Simulation summary

Within HSE06+BSE, vacancy-ordered double perovskite Rb2HfCl6 (Fm-3m) is found to have an electron–hole binding energy of the lowest direct excitonic state of 1.964 eV, a lowest bright exciton energy of 4.051 eV and an index of refraction n at a wavelength of 589 nm accounting for electron-hole attraction of 1.848. K2Ag2TiS4 (C222) was studied in HSE06, where its average volume per atom equals 26.0 Å3/atom. Within MACE-MPA-0+D3(BJ) (machine-learned potential), AlSeH (P1) is found to have an average volume per atom of 20.0 Å3/atom. Within r²SCAN+SOC, ZrNbSiC (P63mc) is found to have an average volume per atom of 14.9 Å3/atom. Within r²SCAN, InGaSb<sub>2</sub> (P2/m) is found to have a mean density of states in a window of roughly ±0.2 eV centred on E<sub>F</sub> of 0.475 states/eV per atom and an average v<sub>F</sub> of 8.755 10⁵ m/s. V<sub>2</sub>MoCu (Fm-3m) was studied in r²SCAN+SOC (remark: doubtful), where its average v<sub>F</sub> equals 2.351 10⁵ m/s. Within PBE0, BeCd<sub>4</sub>Se<sub>2</sub>Te<sub>3</sub> (Cm) (remark: without LO-TO splitting) is found to have a highest phonon wavenumber at q = 0 (without LO–TO splitting) of 476 cm^-1. SnSiGe<sub>2</sub> (P3m1) (biaxially strained by +1% in the (0001) plane) was studied in r²SCAN (remark: doubtful: the average over energy may be far from the value at the Fermi level itself, and can even change the other way), where its mean density of states in a window of roughly ±0.2 eV centred on E<sub>F</sub> equals 0.039 states/eV per atom. Ba4Ge2SeS7 (P1) was studied in HSE06, where its formation energy from the elements equals -1.62 eV/atom. K<sub>2</sub>ThSnS<sub>4</sub> (P2/m) was studied in DSH, where its calculated band-gap energy equals 2.36 eV. Within r²SCAN, quaternary Heusler CrFeCoGa (F-43m) (remark: doubtful: the cells may be in different spin or electronic states, so their differences needn't come from the stated change) is found to have a lowest ω<sub>opt</sub>(Γ) (< 0 if imaginary) of 190.3 cm^-1. Within BEEF-vdW, IrNi (Pmmn) (keeping the IrRh lattice) is found to have a mean density of states in a window of roughly ±0.2 eV centred on E<sub>F</sub> of 1.673 states/eV per atom and an average v<sub>F</sub> of 2.228 10⁵ m/s.